With rVV10, we obtain for Au$_{2}$OP$_{2}$Se$_{3}$ in Cm (remark: without LO-TO splitting) a highest-frequency Γ mode without LO–TO splitting of 899 cm⁻¹.

With r²SCAN+D3(BJ), we obtain for BiSbTe$_{3}$ in Pmn2$_{1}$ an average volume per atom of 34.4 Å3/atom.

With r²SCAN, we obtain for CsCl-type CoGa (+2% biaxial strain in the (111) plane) a lowest q = 0 optical phonon frequency ν$_{opt}$ (minus sign if imaginary) of 216.5 cm⁻¹.

Calculations on LaAu2ZnGa2 in P-3m1 with r²SCAN yield a ΔE$_{f}$ of -0.57 eV per atom.

With r²SCAN, we obtain for BaCu$_{2}$HfS$_{4}$ in I222 a longest Hf bond length in the first coordination shell of 2.404 Å.

With MACE-MPA-0 (machine-learned potential), we obtain for N$_{2}$ScV$_{2}$ in Immm a Hill-averaged shear modulus G$_{H}$ of 87.67 GPa, a Young's modulus (Voigt–Reuss–Hill average) of 224.2 GPa, a Poisson's ratio ν$_{H}$ in the Hill approximation of 0.279, a longitudinal wave velocity of the polycrystalline aggregate of 7.526 km/s, a transverse elastic wave velocity in the polycrystal of 4.170 km/s and a θ$_{D}$^el of 612.4 K.

Calculations on Ni4CuAgAl2 in Cmmm with LDA yield a density of states within about 0.4 eV of the Fermi energy of 0.419 states/eV per atom and a mixing energy relative to Ni$_{2}$CuAl and Ni$_{2}$AgAl in the I4/mmm structure of 9.740 meV per atom.

With r²SCAN0, we obtain for Al$_{6}$As$_{5}$P in P$\bar{4}$m2 a calculated electronic band gap of 2.89 eV.

Calculations on Pd$_{2}$RhSn in P4/mmm with WC yield a density of states within about 0.2 eV of the Fermi energy of 1.002 states/eV per atom and a Fermi-surface average of v$_{F}$ of 2.789 10⁵ m/s.

With LDA, we obtain for BTi$_{2}$ in R3m (remark: doubtful: it includes the strain energy of another functional's geometry) a ΔE$_{f}$ of -0.49 eV per atom.

With rSCAN, we obtain for CsKNa$_{2}$Te$_{2}$ in P4mm a calculated electronic band gap of 2.37 eV.

Calculations on Li2AlInSe4 in I-4 with r²SCAN+D4 yield a harmonic mean of the directional hole effective masses of 0.663 mₑ.